Simulation summary

| crystal | case | functional | remark | result |
|---|---|---|---|---|
| dehydrated a-SiO2 (1.4 free OH nm⁻², strained and exposed Si) | reaction Hf(NEtMe)4 → Hf(NEtMe)3* + NEtMe* (with further changes of bonds, opening one of the surface's Si-O bonds; Hf(NEtMe)4 = tetrakis(ethylmethylamido)hafnium), 1.45 nm² periodic slab, gas held at 10 Pa | transition-state theory on ωB97M-V//r²SCAN+rVV10 | r2SCAN+rVV10 missed its lab check on sticking probabilities; a higher saddle may lie on the way; an upper limit; no saddle was found; one patch of a glass that a learned potential made; the slab has a lower form | decadic logarithm of the reaction probability per incident molecule at 250 °C 0.0 |
| amorphous InGaZnO4 generated with a cooling rate of 3 K/ps | 96 O atoms, pristine structure from quench run 4 | DFT-r2SCAN | not checked against measurements; a learned potential made the glass | mean initial-state ΔE_B(O 1s) for the 4 sites with 2 In + 1 Zn coordination (zero at the mean of all O sites) -0.40 eV; mean initial-state ΔE_B(O 1s) for the 4 sites with 2 In + 2 Zn coordination (zero at the mean of all O sites) -0.03 eV; site-averaged O 1s binding energy shift ΔE_B neglecting final-state effects for the 3 atoms with a first coordination shell of 3 In, relative to the overall O average -0.63 eV; mean initial-state ΔE_B(O 1s) for the 4 sites with 3 In + 1 Ga coordination (zero at the mean of all O sites) 0.31 eV; mean initial-state ΔE_B(O 1s) for the 5 sites with 3 In + 1 Zn coordination (zero at the mean of all O sites) 0.07 eV; mean initial-state ΔE_B(O 1s) for the 4 sites with 1 In + 2 Ga coordination (zero at the mean of all O sites) -0.16 eV |
| the reaction Ru(chd)* + O* → Ru(cyclo[CH2CHCHCHCHCH])* + OH* on Ru(10-11) | chd: 1,3-cyclohexadiene | harmonic transition-state theory on RPBE//rev-vdW-DF2 | - | log₁₀(k_1/s⁻¹), forward step, per site with θ = 1 for each adsorbed reactant, T = 200 °C 3.8; log₁₀(k_1/s⁻¹), forward step, per site with θ = 1 for each adsorbed reactant, T = 300 °C 5.5; log₁₀(k_1/s⁻¹), forward step, per site with θ = 1 for each adsorbed reactant, T = 400 °C 6.7; log₁₀(k_−1/s⁻¹), reverse step, per site with θ = 1 for each reacting adsorbate, T = 300 °C 7.3 |
| reaction Al(acac)(CH3)2* → Al(acac)(CH3)* + CH3* on Mo(111) | acac: acetylacetonate | harmonic transition-state theory on rev-vdW-DF2 | this method missed its lab check on barriers | 200 °C forward rate constant, log10(k/s⁻¹) 7.6; 300 °C forward rate constant, log10(k/s⁻¹) 8.7; 400 °C forward rate constant, log10(k/s⁻¹) 9.4; log₁₀(k_−1/s⁻¹), reverse step, per site with θ = 1 for each reacting adsorbate, T = 300 °C 2.6; log10 of the fraction of gas-phase collisions with the surface that lead to reaction at 300 °C 0.0 |
| (-111) face of bare monoclinic HfO2 | ordered monolayer of the sulfonic acid C18H38O3S (R-SO3H → RSO3* + H*, R = octadecyl, H* on a surface anion), 4.58 molecules/nm², 2 per cell | r²SCAN+rVV10 on rev-vdW-DF2 geometries | this kind of calculation missed its lab check; such changes were mostly too negative | work function shift ΔΦ on coating (vacuum-level step, excluding band bending) -0.61 eV |